Calculated properties

## a-SiO2 terminated by OH at an areal density of 4.1 nm⁻², band of the O-H stretch of hydrogen-bonded OH bonded to Si (one mode per cell) at the reacting site after the step O-H* + O-HfBr3* → (O)2HfBr2* + HBr (earlier: HfBr4 binds at O-H and loses Br as HBr), slab model with a cell area of 1.5 nm²
r²SCAN+rVV10 results
remark: one small patch, and a learned potential made the glass; the product may have lower forms
mean length of the stretching bonds: 0.972 Å
Cartesian force constant between the bond's two atoms (along the bond): 44.1 eV/Å²
hydrogen-bond length from H to O: 1.80 Å